At the DD-PBE0 on HSE06 geometries level, the S-O pair (S_Ge–O_i) in diamond-cubic Ge (at the measured lattice, charge +1, spin 1/2, about C1 symmetry, nucleus: Ge with 4 Ge at 2.44 to 2.45 Å, 6.11 Å from the atom with the most spin) (remark: the isotropic part lacks core polarization) shows an isotropic ⁷³Ge hyperfine coupling a of -17.2 MHz and an axial ⁷³Ge hyperfine coupling b (A∥ = a + 2b) of -0.85 MHz.
At the r2SCAN on HSE06 geometries level, the Al-vacancy pair (AlGe–VO) in α-quartz GeO2 (charge 0, spin 1/2, about C1 symmetry, nucleus: Ge with 3 O at 1.76 to 1.78 Å, with the most spin) (remark: the isotropic part lacks core polarization) shows an isotropic ⁷³Ge hyperfine coupling a of -628 MHz and an axial ⁷³Ge hyperfine coupling b (A∥ = a + 2b) of -21.5 MHz.
According to PBEsol on HSE06 geometries, the Ge-Hf pair (GeAl–HfAl) in wurtzite AlN (charge +1, spin 1/2, about C1 symmetry, nucleus: Ge with 4 N at 1.91 to 1.94 Å, part of the defect and with the most spin) (remark: this charge is never the stable one; the isotropic part lacks core polarization) has an isotropic ⁷³Ge hyperfine coupling a of -154 MHz and an axial ⁷³Ge hyperfine coupling b (A∥ = a + 2b) of -7.58 MHz.
At the r2SCAN on HSE06 geometries level, a Tc atom occupying a Si lattice site (TcSi) in zinc-blende Si0.5Ge0.5 (an ordered alloy, charge 0, spin 1/2, about D2d symmetry, nucleus: Ge with 4 Si at 2.40 to 2.41 Å, 6.06 Å from the atom with the most spin, mean of 8 alike) (remark: the isotropic part lacks core polarization) shows an isotropic ⁷³Ge hyperfine coupling a of 0.35 MHz and an axial ⁷³Ge hyperfine coupling b (A∥ = a + 2b) of 0.11 MHz.